Simulation summary

When Mo self-diffusion along the coincidence interface of Mo(110) with Ti-terminated TiN(111) (matched at 14:13 surface cells, rotated by 0.8°, TiN strained by 0.2% and -2.7%) is calculated with DFT-r2SCAN (remark: this method missed its lab check; an idealized interface), the vacancy migration barrier along [-111] (Mo vacancy) is 0.98 eV, the vacancy migration barrier along [1-12] (Mo vacancy) is 0.98 eV, the energy barrier for migration of molybdenum self-interstitials parallel to [-111] is 0.36 eV and the energy barrier for migration of molybdenum self-interstitials parallel to [1-12] is 0.36 eV.
When Mo self-diffusion along the coincidence interface of Mo(110) with Ti(0001) (CSL-type match of 15:14 surface cells, in-plane rotation 0.4°, Ti strain 1.4% and -0.6%) is calculated with RPBE (remark: the same calculation in r2SCAN missed its lab check; an idealized interface; metastable, as the host can rebuild around the defect), the vacancy migration barrier along [-111] (Mo vacancy) is 1.20 eV and the vacancy migration barrier along [1-12] (Mo vacancy) is 0.94 eV.